Within DFT-PBEsol, VWRhPd in Pmmm is found to have a bulk modulus K of 274 GPa.
Within DFT-PBEsol, Li2CaGeSe2S2 in Fmm2 is found to have a bulk modulus K of 36 GPa.
Within DFT-PBEsol, Ta4Nb3 in R-3m is found to have a bulk modulus K of 197 GPa.
V2W2CN3 in Pmm2 was studied in PET-OMAD-S (machine-learned potential), where its bulk modulus K equals 334 GPa.
MoCo5 in P-62m was studied in PET-OMat-S (machine-learned potential), where its bulk modulus K equals 184 GPa.
Within PET-OMat-S (machine-learned potential), Pt9Al2In in P-3m1 is found to have a bulk modulus K of 202 GPa.
Within DFT-PBEsol, AuNiTe2 in R-3m is found to have a bulk modulus K of 99 GPa.
Within PET-OMat-S (machine-learned potential), Na2Al2Se3S in P1 is found to have a bulk modulus K of 15 GPa.